Calculated properties

With transition-state theory on r2SCAN+rVV10, we obtain for the reaction Ge-Se + H2O → Ge-OH + H-Se of one molecule with one Ge-Se bond in a-GeSe (single 2.43 Å Ge-Se bond singled out for a low TS, attacked Ge center bearing 2 Se and 2 Ge, outgoing Se attached to 2 Ge with its other bond 94° from the one that breaks) (remark: not checked against measurements; a learned potential made the glass; the highest of 2 saddles; no tunnelling or back reaction) a log10 of the prefactor in s⁻¹ (including the zero-point term, 900 °C) of 12.7.